Simulation summary

formula; space group; case; functional; remark; result
AgGaPd₂Sr; No. 119; -; HSE; -; density of states within about 0.2 eV of the Fermi level 0.295 states/eV per atom
calcium tungsten oxide; No. 88; +1% [001] uniaxial strain; r²SCAN; -; mean transverse strain -0.210 %
Zr3ZnPtNiAl3; P-6; -; GGA-PBEsol; -; "shear modulus (Hill average) 70.61 GPa; Young's modulus (Hill average) 181.9 GPa; elastic constant C11 223.6 GPa; elastic constant C12 89.14 GPa; elastic constant C13 118.8 GPa; elastic constant C33 185.5 GPa"
CuIr₂Rh₂RuW₂; No. 21; -; r²SCAN; -; energy of formation -0.17 eV/atom
F₂RaSr; No. 166; -; r2SCAN+rVV10; -; volume 29.7 Å³/atom
CrF₆Y; No. 225; at the lattice parameters of YTiF₆; r2SCAN+rVV10; -; net moment 0.38 μB/atom
Mo₂S₃Se₃Ti; No. 146; -; r2SCAN+rVV10; without LO-TO splitting; top optical phonon 400 cm-1
LaCuGa2; R-3m; -; r²SCAN; -; lowest optical phonon at the zone centre (negative if imaginary) 93.69 cm⁻¹
BaLa₂Pt₈Sr; No. 71; at the lattice parameters of BaSrLa₂Au₈; r2SCAN+SOC; -; density of states within about 0.4 eV of the Fermi level 0.558 states/eV per atom
GeHInSr; No. 156; -; GGA-PBEsol; -; lowest optical phonon at the zone centre (negative if imaginary) 103.2 cm⁻¹
In₅PSb₄; No. 160; +3% biaxial strain parallel to (0001); MACE-MPA-0 (machine-learned potential); -; "energy relative to the unstrained cell 16.28 meV/atom; mean in-plane stress, positive in tension 2.456 GPa"
Sc₂SeTe; No. 194; -; MACE-MPA-0 (machine-learned potential); without LO-TO splitting; top optical phonon 181 cm-1